| compound | space group | system | theory | remark | result |
|---|---|---|---|---|---|
| bare Ge(100), with buckled dimers (p(2×2)) | - | C atom (bonded to 2 H, O and C) of intact adsorbed EtOH, coverage 0.78 per nm² | r2SCAN on r2SCAN+rVV10 geometries | less sure, as electrons probably drifted into a level that the hole pulls down | Bader charge of C (with the core hole, counting its charge) -0.62 e; adsorbate's gain of Bader electrons with the core hole (which overstates the charge transfer) 0.20 |
| vacancy-compensated Co-doped Pca2₁ HfO2, Co on 6.25% of cation sites and vacancies on 3.12% of O sites | - | stress-free, one quasi-random Hf30Co2O62 cell | LDA | not checked against measurements | lattice constant a 5.164 Å; lattice constant b 4.969 Å; lattice constant c 5.016 Å |
| reaction TiCl4* + Si* → TiCl3* + SiCl* on Si-terminated C54-TiSi2(111) | - | - | harmonic transition-state theory on r2SCAN+rVV10//rev-vdW-DF2 | the same calculation in rev-vdW-DF2 missed its lab check on barriers | log10 of the backward rate constant in s⁻¹ (300 °C, per site at unit coverages) 6.6 |
| gaseous Mg(NMe2)(OH)⁺ | - | doublet, cation of: (dimethylamido)(hydroxo)magnesium | ωB97X-D3(BJ) | a structure keeps a stray imaginary mode | zero-point energy 2.526 eV |
| cristobalite-like GeSe2 | I-42d | interstitial As | DD-RSH-CAM | this charge state isn't settled | distance from the As atom to its nearest neighbour, Se (charge 0) 2.37 Å; distance from the As atom to its nearest neighbour, Se (charge -1) 2.40 Å; distance from the As atom to its nearest neighbour, Ge (charge -2) 2.43 Å |
| the gas-phase dissociation GaH2(SMe) → GaH(SMe) + H | - | - | CCSD(T)//ωB97X-D3(BJ) | not checked against measurements | bond dissociation energy at 0 K 3.40 eV |
| gaseous NiCl2(PH3) | - | name: dichloro(phosphine)nickel | ωB97M-V//ωB97X-D3(BJ) | - | change in the anion's energy on relaxing from the neutral's geometry -0.24 eV |
| diffusion of the Sc vacancy in bulk Al3Sc | - | - | r²SCAN | this method missed its lab check | migration barrier 3.87 eV |
| gas-phase reaction SiH3CH3 → SiH2CH3 + H | - | - | a collision-limit estimate on CCSD(T)//PBE0-D3(BJ) with Lindemann falloff | not checked against measurements | log10 of an upper bound on the rate constant in s⁻¹ (300 °C, in 100 Pa of N2) -18.1 |
| zirconium(III) nitride | Fm-3m | Zn at the Zr position | RPBE on r2SCAN geometries | not checked against measurements | solution energy (against bulk Zn and bulk Zr) 3.64 eV |
| the aqueous oxidation of the Si-Si bond of Si(SiH3)F2-SiH3 (a cluster model of silicon) by H2O2 with HF | - | 3 further explicit waters, etchant at 1 mol/L, its parts already together, multistep oxidation | r2SCAN-D4/SMD//B3LYP-D4 | this method missed its lab check | Gibbs energy barrier at 25 °C (largest rise from the reactants or any minimum reached first) 28.2 kJ/mol; log10 of the Eyring rate per bond in s⁻¹ (25 °C, 1 mol/L of preassociated etchant) 7.9 |
| Co(CH2CHCH2)(CO)3* → Co(CH2CHCH)(CO)3* + H* on Co/Si-terminated CoSi(100) | - | - | r2SCAN+rVV10//rev-vdW-DF2 | this method puts whole depositions too far uphill; the energy of spin polarization is rev-vdW-DF2's; the slab's lower magnetic state isn't used | reaction energy (each species adsorbed separately) -0.31 eV |
| GaLa3 | Pm-3m | r2SCAN structure | r2SCAN + SOC + Boltzmann transport with a constant mean free path | the same calculation in r2SCAN missed its lab check; the lattice has imaginary phonons at 295 K in one or more functionals | ordinary weak-field Hall coefficient at 295 K (negative if electron-like) -1.53 ×10⁻¹⁰ m³/C |
| amorphous Si3N4, surface groups: 4.3 NH2/nm² + 4.3 NH/nm² | - | reaction N-H* + Ru(tmm)(CO)3 → N-Ru(CO)3(tmm·H)* (Ru(tmm)(CO)3 = tricarbonyl(trimethylenemethane)ruthenium) at a full inhibitor layer of butylamine (bound by BuNH2 → C4H11N*; 1.7 per nm²), less one molecule per cell,, 1.16 nm² cell, gas at 10 Pa | transition-state theory on ωB97M-V//r2SCAN+rVV10 | not checked against measurements; a lower path may exist; from a constrained structure, not a true saddle; its edge-sharing tetrahedra may be unusually reactive; one patch of a glass that a learned potential made; the product can fall back, so it assumes a further step that takes 1 s; the slab has a lower form; the true top may be higher; with estimated vibrations | log10 of the net rate per site in s⁻¹, ignoring competing reactions (150 °C) -12.2; log10 of the net rate per site in s⁻¹, ignoring competing reactions (250 °C) -12.5; log10 of the net rate per site in s⁻¹, ignoring competing reactions (350 °C) -12.6 |
| two-atom system of uncharged Si and Sb in free space | - | lowest electronic state found, relative to the separate atoms | scalar-relativistic CCSD(T) | not checked against measurements | interaction energy (1.3 Å apart) 34.48 eV; interaction energy (1.4 Å apart) 22.70 eV; interaction energy (1.5 Å apart) 14.35 eV; interaction energy (1.6 Å apart) 8.427 eV; interaction energy (1.8 Å apart) 1.468 eV; interaction energy (2 Å apart) -1.521 eV |
| the aqueous oxidation of the Si-Si bond of SiH2-SiH2 in the ring SiH2(SiH2)4 (a cluster model of amorphous silicon) by HO2⁻ | - | 3 further explicit waters, etchant at 1 mol/L, multistep oxidation | r2SCAN-D4/SMD//B3LYP-D4 | this method missed its lab check; the change with temperature is unreliable | log10 of the Eyring rate per bond in s⁻¹ (80 °C, 1 mol/L of etchant) 7.5 |
| nickel monosilicide | Pnma | freestanding 1.17 nm (010) film, 7 atomic layers, with 3.5 H atoms/nm² adsorbed in an ordered layer on the top face, 300 K, current along [100] | r²SCAN | not checked against measurements | ballistic conductance per width (Fermi level shifted by -0.2 eV) 6.84 G₀/nm; ballistic conductance per width (Fermi level shifted by -0.1 eV) 7.45 G₀/nm; ballistic conductance per width (Fermi level shifted by +0.1 eV) 8.11 G₀/nm; ballistic conductance per width (Fermi level shifted by +0.2 eV) 8.02 G₀/nm |
| the gas-phase reaction Al(C2H5)2F → Al(C2H5)F + C2H5 | - | - | CCSD(T)//PBE0-D3(BJ) | not checked against measurements | reaction enthalpy at 298 K 321.0 kJ/mol |
| a-SiO2 surface, OH coverage 4.1 nm⁻² | - | etch step (*O)3Si(OH) + HCl(g) → (*O)2SiCl(OH) + *OH (HCl breaking the Si-O back bond), at a site where one Si atom starts bonded to O at 1.60, O at 1.63, O at 1.64, O at 1.64 Å, 1.45 nm² cell | r2SCAN+rVV10 | this method missed its lab check on barriers; one patch of a glass that a learned potential made; one site of one small amorphous model; the surface is metastable, as it has a lower form | activation barrier (from the adsorbed state) 1.37 eV; transition-state energy (relative to the separated reactants) 1.01 eV; reverse barrier 1.55 eV |
| gaseous Zn(NEt2) | - | name: (diethylamido)zinc | ωB97M-V//ωB97X-D3(BJ) | - | change in the anion's energy on relaxing from the neutral's geometry -0.23 eV |
| CHNH2 adsorbate on Ir(111) | - | - | RPBE//rev-vdW-DF2 | the same calculation in rev-vdW-DF2 missed its lab check | formation energy (against CH4(g), NH3(g) and H2(g)) 1.15 eV |
| H-terminated Si(100)-(2×1) (one H per dimer atom) | - | etch step (*O)2(*SiH)SiH + HCl(g) → (*O)(*SiH)SiHCl + *OH (HCl breaking the Si-O back bond; O inserted in two of its back bonds), 1.18 nm² cell | transition-state theory on HSE06-D3(BJ)//r2SCAN+rVV10 with a ωB97M-V cluster correction | r2SCAN+rVV10 missed its lab check on barriers | log10 of the rate of crossing the barrier in s⁻¹ (from the gas at 1 Torr, per free site, 25 °C) -5.4; log10 of the rate of crossing the barrier in s⁻¹ (from the gas at 1 Torr, per free site, 250 °C) -2.1; log10 of the rate of crossing the barrier in s⁻¹ (from the gas at 1 Torr, per free site, 600 °C) -0.3; log10 of the rate constant of crossing the barrier in s⁻¹ (from the adsorbed state, 25 °C) 0.0; log10 of the rate constant of crossing the barrier in s⁻¹ (from the adsorbed state, 250 °C) 5.0; log10 of the rate constant of crossing the barrier in s⁻¹ (from the adsorbed state, 600 °C) 7.6 |
| O-deficient site (V_O) with added S close to the a-HfO2/a-InGaZn4O7 interface | - | 0.6 Å into the amorphous InGaZn4O7 from interface 1 | HSE06 | one site in one model; one charge is only metastable; the glass itself may hold the carrier; includes a wider rearrangement of the stack; this method missed its lab check | transition level above valence band of amorphous InGaZn4O7 (+4/+3) 3.09 eV; transition level above valence band of amorphous InGaZn4O7 (+2/+1) 3.02 eV |
| CaPdSn | Pnma | r2SCAN structure, axes b < a < c | LAK | - | ballistic conductance per area (across the (001) plane) 0.383 ×10¹⁵ S/m²; ballistic conductance per area (across the (100) plane) 0.282 ×10¹⁵ S/m²; ballistic conductance per area (across the (010) plane) 0.399 ×10¹⁵ S/m²; ballistic conductance per area (across the (110) plane) 0.370 ×10¹⁵ S/m²; ballistic conductance per area (across the (101) plane) 0.362 ×10¹⁵ S/m²; ballistic conductance per area (across the (011) plane) 0.417 ×10¹⁵ S/m² |